Computed values

SiO2-covered Si(001) (model #3), Si atom (bonded to 4 Si at 2.45 to 2.50 Å; 1.7 Å from the defect's centre; 3.4 Å into the Si from the interface) at a Si vacancy with added H (charge -1; 3.0 Å into the Si from the interface) in a stack by PBEsol ΔSCF on HSE06 geometries (remark: atoms' shifts narrowly missed their lab check; one small model of the interface; atoms move off their sites; the frozen core made Si's shifts 12% too large in test molecules) → Si 2p binding energy shift with respect to the average in the interior of defect-free silicon -0.28 eV, initial-state component of the Si 2p binding-energy shift, referenced to the average peak position inside the pristine silicon -0.06 eV, Si 2p final-state shift, referenced to the mean peak position in the interior of the pristine Si -0.22 eV
SiO2 on 4H-SiC(11-20), Si atom (bonded to 2 O at 1.64 to 1.66 Å, 1 C at 1.97 Å and 1 Si at 2.52 Å; 1.3 Å from the defect's centre; 0.8 Å into the amorphous SiO2 from the interface) at an O vacancy with added H (charge -1; 0.8 Å into the amorphous SiO2 from the interface) in a stack by PBEsol ΔSCF on HSE06 geometries (remark: atoms' shifts narrowly missed their lab check; one small model of the interface; its carriers may lie in a trap of the stack's own; the passivant doesn't stay bonded at the defect; the frozen core made Si's shifts 12% too large in test molecules; includes this model's interface dipole) → Si 2p core-level shift relative to the mean binding energy inside defect-free 4H-SiC 0.23 eV, initial-state contribution to the Si 2p core-level shift relative to the mean line position inside defect-free 4H-SiC -0.10 eV, screening term in ΔE_B(Si 2p), with the mean line inside the defect-free 4H-SiC taken as zero 0.33 eV
HfO2 on Si(001) with an interfacial SiO2 layer, Si atom (bonded to 1 H at 1.50 Å, 2 O at 1.63 to 1.65 Å and 1 Si at 2.41 Å; bonded to the added H; 0.4 Å into the amorphous SiO2 from the Si/SiO2 interface at the channel's upper face) at interstitial H (charge -1; 1.4 Å into the amorphous SiO2 from the Si/SiO2 interface at the channel's upper face) in a stack by PBEsol ΔSCF on HSE06 geometries (remark: atoms' shifts narrowly missed their lab check; one small model of the interface; the frozen core made Si's shifts 12% too large in test molecules; includes this model's interface dipole) → Si 2p binding energy shift with respect to the average in the interior of defect-free silicon 1.52 eV, initial-state component of the Si 2p binding-energy shift, referenced to the average peak position inside the pristine silicon 0.66 eV, Si 2p final-state shift, referenced to the mean peak position in the interior of the pristine Si 0.86 eV
4H-SiC (space group P63mc), Si antisite on the C site complexed with a Si antisite on the C site, 4H polytype, charge 0, on the C site with 4 Si at 1.89 Å and the C site with 4 Si at 1.88 to 1.90 Å, atom: Si with 4 Si at 2.14 to 2.16 Å, part of the defect by HSE06 ΔSCF on r2SCAN geometries (remark: such values missed their lab check; the frozen core may make Si's shifts 10 to 20% too large) → ΔE_B(Si 2p) relative to the perfect-crystal Si site average -3.01 eV
HfO2/SiO2/Si0.75Ge0.25(001) (channel strained to Si), Si atom (bonded to 3 O at 1.59 to 1.90 Å and 1 Si at 2.35 Å; bonded to the added O; at the Si0.75Ge0.25/SiO2 interface at the channel's upper face) at a Si dangling bond (backed by one Ge, one O and one Si) with added O (charge +1; 0.2 Å into the Si0.75Ge0.25 from the Si0.75Ge0.25/SiO2 interface at the channel's upper face) in a stack by r2SCAN ΔSCF on HSE06 geometries (remark: atoms' shifts narrowly missed their lab check; one small model of the interface; the alloy is an ordered stand-in; the defect has rebonded away from its first site; the frozen core made Si's shifts 12% too large in test molecules) → defect-induced shift in the Si 2p binding energy of the same atom 2.00 eV
SiO2/strained-Si0.75Ge0.25(001) (in-plane lattice constant of Si), Si atom (bonded to 1 H at 1.47 Å, 2 O at 1.62 to 1.76 Å and 1 Si at 2.31 Å; bonded to the added H; 0.2 Å into the Si0.75Ge0.25 from the interface) at interstitial H (charge +1; 0.4 Å into the amorphous SiO2 from the interface) in a stack by r2SCAN ΔSCF on HSE06 geometries (remark: atoms' shifts narrowly missed their lab check; one small model of the interface; the alloy is an ordered stand-in; includes a wider rearrangement of the stack; the frozen core made Si's shifts 12% too large in test molecules) → ΔBE(Si 2p) vs. the interior average of defect-free Si0.75Ge0.25 2.82 eV
monoclinic HfO2(001)/amorphous SiO2 stack, Si atom (bonded to 4 O at 1.58 to 1.70 Å; 1.8 Å from the defect's centre; 1.1 Å into the amorphous SiO2 from the interface) at an O vacancy (charge +2; 0.6 Å into the amorphous SiO2 from the interface) in a stack by r2SCAN ΔSCF on HSE06 geometries (remark: atoms' shifts narrowly missed their lab check; one small model of the interface; atoms move off their sites; the frozen core made Si's shifts 12% too large in test molecules) → defect-induced shift in the Si 2p binding energy of the same atom 1.66 eV
SiO2-covered Si3N4, Si atom (bonded to 3 O at 1.59 to 1.83 Å and 1 N at 1.67 Å; 2.5 Å from the defect's centre; 1.2 Å into the amorphous SiO2 from the interface) at an O vacancy (charge +2; 0.2 Å into the amorphous SiO2 from the interface) in a stack by HSE06 ΔSCF (remark: atoms' shifts narrowly missed their lab check; one small model of the interface; the defect has rebonded away from its first site; the frozen core made Si's shifts 12% too large in test molecules) → defect-induced shift in the Si 2p binding energy of the same atom 2.00 eV